Simulation summary

monoclinic ZnGaInO₄ (No. 10), complex of a N atom occupying an O lattice site and a N atom occupying an O lattice site (N_{O}–N_{O}), Ga and Zn ordered in rows, charge +3, spin 1/2, on the O site with 2 Ga and 2 Zn at a mean 1.99 Å and the O site with 1 Ga and 3 In at a mean 2.15 Å, about Cs symmetry, nucleus: In with 6 O at 2.10 to 2.40 Å and 1 N at 2.35 Å, 2.35 Å from the atom with the most spin; PBEsol on HSE06 geometries (remark: the isotropic part lacks core polarization); A_iso(¹¹⁵In) 161 MHz; axial component of the ¹¹⁵In hyperfine tensor, (A∥ − a_iso)/2 19.2 MHz
c-In₂O₃, O self-interstitial (Oᵢ), charge -1, spin 1/2, about C1 symmetry, nucleus: In with 7 O at 2.15 to 2.33 Å, 2.15 Å from the atom with the most spin; DD-PBE0 on HSE06 geometries (remark: this charge is never the stable one; the isotropic part lacks core polarization); A_iso(¹¹⁵In) -167 MHz; axial component of the ¹¹⁵In hyperfine tensor, (A∥ − a_iso)/2 -3.68 MHz